clean (110) surface of molybdenum, reaction Mo(MeCp)(CO)2(NO) → Mo(MeCp)(CO)2* + NO* (Mo(MeCp)(CO)2(NO) = dicarbonyl(methylcyclopentadienyl)(nitrosyl)molybdenum), A = 1.12 nm², P = 10 Pa by transition-state theory on rev-vdW-DF2//r²SCAN+rVV10 (remark: this method missed its lab check on sticking probabilities; the adsorbed molecule has a nearly broken bond; the product can fall back, so it assumes a further step that takes 1 s; with estimated vibrations) → log10 of the site-normalised net rate (s⁻¹) at 150 °C, parallel reactions not considered -16.5, log10 of the site-normalised net rate (s⁻¹) at 250 °C, parallel reactions not considered -13.3, log10 of the site-normalised net rate (s⁻¹) at 350 °C, parallel reactions not considered -11.2, log10 of the site-normalised net rate (s⁻¹) at 450 °C, parallel reactions not considered -9.7
amorphous SiO2 with 4.1 OH per nm², reaction Mo(CO)6 → Mo(CO)5* + CO at a full inhibitor layer of butylphosphonic acid (bound by BuPO3H2 + OH* → PC4H10O3* + H2O; 3.4 per nm²), 1.45 nm² cell, gas at 10 Pa by transition-state theory on HSE06-D3(BJ)//r²SCAN+rVV10 (remark: not checked against measurements; from a constrained structure, not a true saddle; one patch of a glass that a learned potential made; the slab has a lower form; with estimated vibrations) → log10 of the site-normalised net rate (s⁻¹) at 150 °C, parallel reactions not considered -22.4, log10 of the site-normalised net rate (s⁻¹) at 250 °C, parallel reactions not considered -18.2, log10 of the site-normalised net rate (s⁻¹) at 350 °C, parallel reactions not considered -15.3
bare Ru(0001), reaction C4H9S* + H2 → BuSH + H* at a full inhibitor layer of butanethiol (bound by BuSH → C4H9S* + ½ H2; 5.7 per nm²), 1.57 nm² cell, gas at 10 Pa by transition-state theory on r²SCAN+rVV10 (remark: this method missed its lab check on layers' densities and losses; a higher saddle may lie on the way; a lower path may exist; the loss may only thin the layer; the saddle may be that of another motion) → log10 of the site-normalised net rate (s⁻¹) at 150 °C, parallel reactions not considered -9.9, log10 of the site-normalised net rate (s⁻¹) at 250 °C, parallel reactions not considered -6.2, log10 of the site-normalised net rate (s⁻¹) at 350 °C, parallel reactions not considered -3.9, log10 of the site-normalised net rate (s⁻¹) at 450 °C, parallel reactions not considered -2.3
OH-terminated amorphous Al2O3 (7.2 OH nm⁻²), reaction O-H* + MoO2Cl2 → O-MoO2Cl* + HCl at a full inhibitor layer of tris(dimethylamino)(methyl)silane (bound by SiMe(NMe2)3 + H* → SiC5H15N2* + C2H7N; 1.8 per nm²), A = 1.11 nm², P = 10 Pa by transition-state theory on r²SCAN+rVV10 (remark: not checked against measurements; one patch of a glass that a learned potential made; other bonds change too; the slab has a lower form; with estimated vibrations) → log10 of the site-normalised net rate (s⁻¹) at 250 °C, parallel reactions not considered 0.3, log10 of the site-normalised net rate (s⁻¹) at 400 °C, parallel reactions not considered 0.0, log10 of the site-normalised net rate (s⁻¹) at 550 °C, parallel reactions not considered -0.1
clean (111) surface of copper, reaction SiMe3(NEt2) → C7H18NSi* + H* (by C-H scission; SiMe3(NEt2) = (diethylamino)trimethylsilane), A = 0.88 nm², P = 10 Pa by transition-state theory on r²SCAN+rVV10 (remark: this method missed its lab check on sticking probabilities; assumes that the H is carried off) → log10 of the site-normalised net rate (s⁻¹) at 150 °C, parallel reactions not considered 3.1, log10 of the site-normalised net rate (s⁻¹) at 250 °C, parallel reactions not considered 2.3, log10 of the site-normalised net rate (s⁻¹) at 350 °C, parallel reactions not considered 1.8, log10 of the site-normalised net rate (s⁻¹) at 450 °C, parallel reactions not considered 1.5
clean (110) surface of tungsten, reaction [C6H4N3]H* + HfCp(NMe2)3 → [C6H4N3]Hf(C5H5)(NMe2)2* + HNMe2 (HfCp(NMe2)3 = (cyclopentadienyl)tris(dimethylamido)hafnium) at a full inhibitor layer of benzotriazole (bound by benzotriazole → C6H5N3*; 2.0 per nm²), A = 1.48 nm², P = 10 Pa by transition-state theory on r²SCAN+rVV10 (remark: not checked against measurements; a spectator ligand has slipped on or left its metal; from a constrained structure, not a true saddle; with estimated vibrations) → log10 of the site-normalised net rate (s⁻¹) at 150 °C, parallel reactions not considered -4.9, log10 of the site-normalised net rate (s⁻¹) at 250 °C, parallel reactions not considered -5.3, log10 of the site-normalised net rate (s⁻¹) at 350 °C, parallel reactions not considered -5.6
OH-terminated amorphous Ta2O5 (4.7 OH nm⁻²), reaction aniline → NHPh* + H* (by N-H scission), A = 1.27 nm², P = 10 Pa by transition-state theory on HSE06-D3(BJ)//r²SCAN+rVV10 (remark: r2SCAN+rVV10 missed its lab check on sticking probabilities; one patch of a glass that a learned potential made; the product can fall back, so it assumes a further step that takes 1 s; the slab has a lower form; with estimated vibrations) → log10 of the site-normalised net rate (s⁻¹) at 150 °C, parallel reactions not considered -11.6, log10 of the site-normalised net rate (s⁻¹) at 250 °C, parallel reactions not considered -9.5, log10 of the site-normalised net rate (s⁻¹) at 350 °C, parallel reactions not considered -9.7, log10 of the site-normalised net rate (s⁻¹) at 450 °C, parallel reactions not considered -10.3
bare TiN(100), reaction MoF6 → MoF5* + F* at a full inhibitor layer of aniline (bound by aniline → C6H6N* + ½ H2; 4.5 per nm²), 1.78 nm² cell, gas at 10 Pa by transition-state theory on optB88-vdW//r²SCAN+rVV10 (remark: not checked against measurements; from a constrained structure, not a true saddle; the adsorbed precursor is ionized, so this holds only at about one per cell; the rate leaves out the wait in a deeper state, so may be far too fast; the top may be a constrained point on the way into the layer; with estimated vibrations) → log10 of the site-normalised net rate (s⁻¹) at 250 °C, parallel reactions not considered -4.6, log10 of the site-normalised net rate (s⁻¹) at 400 °C, parallel reactions not considered -3.4, log10 of the site-normalised net rate (s⁻¹) at 550 °C, parallel reactions not considered -2.8
OH-covered Cu2O(100) (5.6 bridging OH per nm²), a model for native Cu oxide, reaction O-H* + Ru(acac)2(CO)2 → O-Ru(acac)(CO)2* + Hacac (Ru(acac)2(CO)2 = bis(acetylacetonato)dicarbonylruthenium), A = 1.43 nm², P = 10 Pa by transition-state theory on r²SCAN+rVV10 (remark: this method missed its lab check on sticking probabilities; a higher saddle may lie on the way; an unconfirmed saddle; from a constrained structure, not a true saddle) → log10 of the site-normalised net rate (s⁻¹) at 150 °C, parallel reactions not considered -5.2, log10 of the site-normalised net rate (s⁻¹) at 250 °C, parallel reactions not considered -5.0, log10 of the site-normalised net rate (s⁻¹) at 350 °C, parallel reactions not considered -4.8, log10 of the site-normalised net rate (s⁻¹) at 450 °C, parallel reactions not considered -4.6
a-Si3N4 surface bearing 4.3 NH2 groups and 4.3 NH groups per nm², reaction [C5HF6O2]* + RuO4 → [C5HF6O2]O2RuO2* at a full inhibitor layer of hexafluoroacetylacetone (enol) (bound by Hhfac + NH2* → C5HO2F6* + NH3; 1.7 per nm²), less one molecule per cell,, A = 1.16 nm², P = 10 Pa by transition-state theory on HSE06-D3(BJ)//r²SCAN+rVV10 (remark: not checked against measurements; its edge-sharing tetrahedra may be unusually reactive; one patch of a glass that a learned potential made; the product can fall back, so it assumes a further step that takes 1 s; the slab has a lower form; with estimated vibrations) → log10 of the site-normalised net rate (s⁻¹) at 150 °C, parallel reactions not considered -0.6, log10 of the site-normalised net rate (s⁻¹) at 250 °C, parallel reactions not considered -0.4, log10 of the site-normalised net rate (s⁻¹) at 350 °C, parallel reactions not considered -0.2
(0001) surface of wurtzite CoO bearing 5.7 bridging OH groups per square nanometre, representing cobalt native oxide, reaction OH* + BuSH → SBu* + H2O (BuSH = butanethiol), A = 1.40 nm², P = 10 Pa by transition-state theory on optB88-vdW//r²SCAN+rVV10 (remark: r2SCAN+rVV10 missed its lab check on sticking probabilities; includes a rearrangement of the surface; this method nearly closes the oxide's gap) → log10 of the site-normalised net rate (s⁻¹) at 150 °C, parallel reactions not considered 4.4, log10 of the site-normalised net rate (s⁻¹) at 250 °C, parallel reactions not considered 4.4, log10 of the site-normalised net rate (s⁻¹) at 350 °C, parallel reactions not considered 4.3, log10 of the site-normalised net rate (s⁻¹) at 450 °C, parallel reactions not considered 4.3
hydroxylated monoclinic ZrO2 (-111) surface with a bridging OH density of 4.5 nm⁻², reaction [C6H6N]* + MoCl5 → Cl* + [C6H6N]MoCl4 at a full inhibitor layer of aniline (bound by aniline + OH* → C6H6N* + H2O; 2.3 per nm²), less one molecule per cell,, A = 1.33 nm², P = 10 Pa by transition-state theory on r²SCAN+rVV10 (remark: not checked against measurements; in the adsorbed product the ligand only bridges to the surface; no saddle was found; other bonds change too; the products lie above the transition state; with estimated vibrations) → log10 of the site-normalised net rate (s⁻¹) at 250 °C, parallel reactions not considered -1.3, log10 of the site-normalised net rate (s⁻¹) at 400 °C, parallel reactions not considered 3.2, log10 of the site-normalised net rate (s⁻¹) at 550 °C, parallel reactions not considered 4.0